Task: estimate the HSE06-D3(BJ)//r2SCAN+rVV10 result for the reaction O-SiHMe2* + H → O-SiMe2* + H2 (hydrogen abstraction by a radical; following O-H* + SiH2Me2 → O-SiHMe2* + H2; the grafted Si is bonded to one O of the surface) on α-cristobalite SiO2(101) with 4.9 single silanols per nm² (1.63 nm² cell).
Answer: calculated gap of the thin slab with its surface states (before the step) 7.05 eV, highest occupied level of the slab (before the step, relative to vacuum) -8.27 eV, lowest unoccupied level of the slab (before the step, relative to vacuum) -1.22 eV, calculated gap of the thin slab with its surface states (after the step, with any gaseous product gone) 3.01 eV, highest occupied level of the slab (after the step, with any gaseous product gone, relative to vacuum) -5.34 eV and lowest unoccupied level of the slab (after the step, with any gaseous product gone, relative to vacuum) -2.33 eV